First-principles data

At the optPBE-vdW level, HfTiGe in I4/mmm, No. 139 (remark: doubtful: it includes the strain energy of another functional's geometry) shows an E_form of -0.64 eV atom⁻¹.
According to HSE06 hybrid DFT, Ag4SiSe4 in Cm, No. 8 (remark: doubtful: it includes the strain energy of another functional's geometry) has an E_form of -0.24 eV atom⁻¹.
According to MS-B86bl, Nb3Pd2 in I4/mmm, No. 139 (remark: doubtful: it includes the strain energy of another functional's geometry) has an E_form of -0.29 eV atom⁻¹.
At the OFR2 level, Ba5O4 in I4/m, No. 87 (remark: doubtful: it includes the strain energy of another functional's geometry) shows an E_form of -2.29 eV atom⁻¹.
According to r2SCAN+SOC, Sr4Pd6Zn2Al7Ga in I-42m, No. 121 (remark: doubtful: it includes the strain energy of another functional's geometry) has an E_form of -0.64 eV atom⁻¹.
At the DFT (PBEsol) level, V2CrC2 in Cmc21, No. 36 shows an E_form of -0.42 eV atom⁻¹.
At the MACE-MPA-0 (machine-learned potential) level, Sc3Hf in Pmmn shows an E_form of 0.01 eV atom⁻¹.
According to HSE06 hybrid DFT, SrNi2F6 in P-31m, No. 162 has an E_form of -3.02 eV atom⁻¹.